{"formula": "five-coordinate site of α-AlF3(01-12)", "case": "ligand transfer F* + SiCl4 → Cl* + SiFCl3, which hands Cl to a top Al atom (originally bonded to 5 F), 1.92 nm² cell", "xc": "HSE06-D3(BJ)//r²SCAN+rVV10", "remark": "r2SCAN+rVV10 missed its lab check on barriers; this method's largest rise lies between other states", "reaction barrier with respect to the adsorbed reactant [eV]": 0.30, "TS energy relative to separated reactants [eV]": -0.34, "reverse reaction barrier with the products still adsorbed [eV]": 0.12}
{"formula": "Cu_i in amorphous La2Si2O7", "case": "mean over cells' lowest sites", "xc": "HSE06 on r²SCAN geometries", "remark": "not checked against measurements; a learned potential made the glass", "(2+/+) level relative to the valence band maximum [eV]": 2.53, "(+/-) level relative to the valence band maximum [eV]": 4.40}
{"formula": "Mo (110), bare", "case": "bis(tert-butylimido)bis(dimethylamido)molybdenum adsorbed on a full inhibitor layer of butanethiol (bound by BuSH → C4H9S* + ½ H2; 5.9 per nm²), less one molecule per cell,, 1.54 nm² cell, gas at 10 Pa", "xc": "transition-state theory on optB88-vdW//r²SCAN+rVV10", "remark": "not checked against measurements; its electronic state is in doubt; with estimated vibrations", "log10 of the equilibrium fractional coverage by the intact molecule at 250 °C, ignoring reactions": -6.8}
{"formula": "gaseous CoCl2(C2H4)", "case": "name: dichloro(ethylene)cobalt", "xc": "r²SCAN-D4//ωB97X-D3(BJ)", "remark": "not checked against measurements; a ground state's spin is unsure", "IE_ad [eV]": 8.76}
{"formula": "Si", "sg": "Fd-3m", "case": "Ti on Si's site at the Frank partial of interstitial type, Burgers vector 1/3⟨111⟩, line along ⟨110⟩, fault plane (111), core structure: 5/7 ring, with every atom fourfold, one defect per 15.4 Å of line", "xc": "r2SCAN", "distance between Ti and its closest neighboring atom at the core, charge 0 [angstrom]": 2.45, "Löwdin charge on Ti at the dislocation core in charge state 0 [e]": 0.80, "distance from the dislocation core center to the most stable site, q = 0 [angstrom]": 1.8, "ΔV/V (Voronoi) of its most favorable site in the clean core (q = 0) [%]": 5.0}
{"formula": "rearrangement of adsorbed Ta(NH2)I to adsorbed Ta(HI)(NH) on the N-terminated (10-11) surface of ε-TaN", "xc": "harmonic transition-state theory on RPBE//rev-vdW-DF2", "log10 k_fwd (s⁻¹) at 200 °C": -10.9, "log10 k_fwd (s⁻¹) at 300 °C": -6.5, "log10 k_fwd (s⁻¹) at 400 °C": -3.4, "decadic logarithm of the backward rate coefficient in s⁻¹ at 300 °C": 7.7}
{"formula": "isolated Ag(ads) at step B (triangular microfacet) of Cu(111)", "xc": "r²SCAN+rVV10", "minimum Cu distance at the step's foot [angstrom]": 2.60, "Bader charge at the step's foot [e]": -0.03, "absolute Hirshfeld spin magnetic moment at the base of the step [Bohr magnetons]": 0.00}
{"formula": "Ba-doped polar orthorhombic HfO2 (Pca2₁) with Ba on 3.12% of cation sites and charge-compensating vacancies on 1.56% of O sites", "case": "clamped to the polar phase's (111) plane at -2% biaxial strain, in its own lowest orientation, one quasi-random Hf31BaO63 cell", "xc": "r2SCAN", "remark": "not checked against measurements", "ΔE vs. polar Pca21 film [meV per formula unit]": 0.0}
{"formula": "0.25 ML O(hcp)/Ru(0001)-(2×2)", "case": "surface Ru atom (bonded to H and 9 Ru, and to B of the adsorbate; 1.2 Å below the adsorbate-free surface's top heavy atom) beside intact adsorbed B2H6, coverage 0.99 per nm²", "xc": "r²SCAN ΔSCF on r²SCAN+rVV10 geometries", "remark": "its lab check passed, but had no case like this; at best metastable, as a reacted form is lower", "binding energy of the Ru 3d5/2 photoemission line (zero at the Fermi level, calibrated using one measured line) [eV]": 279.62, "EB(Ru 3d5/2) − EB(substrate Ru 3d5/2) [eV]": -0.37, "Ru 3d5/2 CLS in the initial-state approximation, relative to the substrate peak [eV]": -0.39, "final-state contribution to the Ru 3d5/2 core-level shift relative to the substrate peak [eV]": 0.02}
{"formula": "amorphous phase of In-Ga-Zn-O with 2:1:1 cation stoichiometry", "case": "O atom (bonded to 1 In, 2 Ga and 1 Zn at 1.86 to 2.36 Å), defect-free, quenched sample 4", "xc": "LAK on r²SCAN geometries", "remark": "such values missed their lab check; a learned potential made the glass", "¹⁷O quadrupolar coupling constant C_Q [MHz]": -2.84}
{"formula": "amorphous Ga-Zn-O with Ga:Zn = 5:1", "case": "Ga atom (bonded to 4 O; 3.06 Å from the defect) at interstitial H (charge +1; as a hydroxyl; nearest metals Ga at 2.4 Å, Zn at 2.4 Å, Ga at 2.6 Å, Ga at 3.1 Å and Ga at 3.2 Å)", "xc": "r2SCAN", "remark": "such values missed their lab check; a learned potential made the glass", "⁷¹Ga quadrupole coupling constant (C_Q) [MHz]": 22.2, "quadrupole asymmetry parameter η": 0.08}
{"formula": "rhombohedral MoS2", "case": "Ge on the S site (GeS), on the 3a site with 3 Mo neighbours at a mean 2.40 Å", "xc": "DD-RSH-CAM", "zero-phonon line for hole capture in charge state -2 [eV]": 0.84, "relaxation energy for hole capture in charge state -2 [eV]": 0.12, "mean phonon energy Eph for capture of a hole by the -2 charge state [meV]": 22, "Huang–Rhys factor (lower bound) for hole capture in the -2 charge state": 5.2, "classical barrier height Eb for nonradiative h⁺ capture at q = -2 [eV]": 1.13, "vertical emission energy for radiative hole capture by the -2 state [eV]": 0.72}
{"formula": "the gas-phase dissociative electron attachment e⁻ + MoF3Cl → MoF2Cl⁻ + F", "xc": "B2GP-PLYP-D3(BJ)//ωB97X-D3(BJ)", "remark": "not checked against measurements", "0 K thermochemical threshold energy [eV]": 2.89}
{"formula": "V_O + 2 F near the a-HfO2/a-InGa3Zn2O8 interface", "case": "0.7 Å into the amorphous InGa3Zn2O8 from interface 1", "xc": "HISS", "remark": "one site in one model; not checked against measurements", "binding energy of 2 F relative to free atoms (positive = bound), in charge state 0 before and after [eV]": 9.37, "total binding energy with respect to 2 isolated F atoms (positive = stable), Fermi level at the a-InGa3Zn2O8 conduction band edge [eV]": 9.37}
{"formula": "Ca-doped polar orthorhombic ZrO2 (Pca2₁) with Ca on 3.12% of cation sites and charge-compensating vacancies on 1.56% of O sites", "case": "clamped to the polar phase's (001) plane at +3% biaxial strain, in its own lowest orientation, one quasi-random Zr31CaO63 cell", "xc": "HSE06 on r²SCAN+rVV10 geometries", "remark": "not checked against measurements", "top of the occupied states relative to that of the polar orthorhombic Pca2_1 film, anion-aligned [eV]": -0.02, "conduction band edge relative to that of the polar Pca21 film, with levels aligned at the anions [eV]": 0.06}
{"formula": "RbCu4Se3", "sg": "No. 123", "case": "r2SCAN structure", "xc": "HSE06", "ρ₀λ product along a (constant mean free path approximation) [×10⁻¹⁶ Ω m²]": 24.7, "(ρ₀λ)_c, constant mean free path [×10⁻¹⁶ Ω m²]": 133, "resistivity scaling figure of merit ρλ (constant-λ approximation, from orientation-averaged σ) [×10⁻¹⁶ Ω m²]": 33.9}